Calculated properties

Q: What does PBEsol on HSE06 geometries give for a Mg atom occupying a Ge lattice site in α-quartz GeO2 (charge +2, spin 2, about C1 symmetry) (remark: a lower, rearranged state exists; the ground state is unsure; another electronic state than HSE06's)?
A: The summed spin population Σρ(Ge) is -0.04 electrons, the summed spin population Σρ(Mg) is -0.01 electrons and the summed spin population Σρ(O) is 4.05 electrons.

Q: What does r2SCAN+rVV10 give for OH on GaN(10-10) (F on every top Ga, H on every top N, one each) (coverage 1.01 per nm², intact) (remark: a bond of the surface opens)?
A: The surface distortion energy is 2.78 eV, the deformation energy of the adsorbate is 0.00 eV, the E_int between the deformed adsorbate and surface is -3.58 eV, the non-local dispersion part of the adsorption energy is -0.12 eV, the change in zero-point energy upon adsorption is 0.15 eV and the highest harmonic vibrational frequency of the adsorbate is 3623 cm-1.

Task: estimate the transition-state theory on HSE06-D3(BJ)//r2SCAN+rVV10 with a CCSD(T) cluster correction result for the etch step (*N)2(*NH)SiF + HF(g) → (*N)2SiF2···*NH2 (HF adding across the Si-N back bond (to *NH); biaxially strained by -2%) on β-Si3N4(0001) with 6.0 NH2 and 6.0 NH per nm² (1.44 nm² cell) (remark: r2SCAN+rVV10 missed its lab check on barriers; a lower path may exist).
Answer: log10 of the rate constant in s⁻¹ for reaction from the adsorbed state at 25 °C -16.7, log10 of the rate constant in s⁻¹ for reaction from the adsorbed state at 250 °C -4.1 and log10 of the rate constant in s⁻¹ for reaction from the adsorbed state at 600 °C 2.6

Q: What does HSE give for an O vacancy with added 2 H near the interface of amorphous HfO2 on amorphous SiO2 (2.7 Å into the amorphous HfO2 from interface 1) (remark: one site in one model; includes a wider rearrangement of the stack; a lower structure may be missing; the passivant doesn't stay bonded at the defect; not checked against measurements)?
A: The total binding energy with respect to 2 isolated H atoms (positive = stable), Fermi level at the a-HfO2 valence band edge is 10.06 eV.